At the RPBE level, Ta3Fe (space group Fm-3m, no. 225) shows a DOS within ~0.4 eV of E_F of 0.890 states/eV per atom.
At the DFT-r2SCAN level, a neutral Ti monovacancy in TiTaCN (space group R3m, no. 160) (calculated in a cell of 28 atoms) shows a DOS within ~0.4 eV of E_F of 0.246 states/eV per atom.
According to DFT (LDA), MoSiC2 (space group P3m1, no. 156) has a DOS within ~0.4 eV of E_F of 0.400 states/eV per atom.
At the DFT-PBE level, a neutral Cu vacancy in WCu (space group P4/mmm) (32-atom cell) shows a DOS within ~0.4 eV of E_F of 0.707 states/eV per atom.
According to DFT-PBEsol, Bi incorporated on the Ti sublattice in Ti2HfCN2 (space group Immm, no. 71) (10% Bi doping) has a DOS within ~0.4 eV of E_F of 0.313 states/eV per atom.
At the r2SCAN+rVV10 level, Ge incorporated on the Sn sublattice (next to 7 La and 2 Sn) in La3Sn4 (space group P2_1/m, no. 11) (1 out of 16) shows a DOS within ~0.4 eV of E_F of 0.438 states/eV per atom.
According to DFT-PBEsol, LiYAgP2 (space group P2/m, no. 10) has a DOS within ~0.4 eV of E_F of 0.337 states/eV per atom.
At the DFT-r2SCAN level, a neutral Se monovacancy (site 2 of 4) in a sheet of TaMo3Se8 (calculated in a cell of 36 atoms) shows a DOS within ~0.4 eV of E_F of 0.419 states/eV per atom.
According to DFT-PBEsol, a neutral Zr monovacancy in ordered Zr0.5Ti0.5N (space group P4/mmm, no. 123) (biaxially strained by +1.5% in the (001) plane, cell of 32 atoms) has a DOS within ~0.4 eV of E_F of 0.390 states/eV per atom.
According to DFT-r2SCAN, a neutral N monovacancy (site 3 of 4) in Ta5NbN6 (space group Pmm2, no. 25) (calculated in a cell of 24 atoms) has a DOS within ~0.4 eV of E_F of 0.237 states/eV per atom.
At the optB86b-vdW level, RhPtO4 (space group Cmmm, no. 65) shows a DOS within ~0.4 eV of E_F of 0.600 states/eV per atom.
At the DFT-PBE level, a neutral N monovacancy in Zr2CN (space group P4/mmm, no. 123) (calculated in a cell of 32 atoms) shows a DOS within ~0.4 eV of E_F of 0.251 states/eV per atom.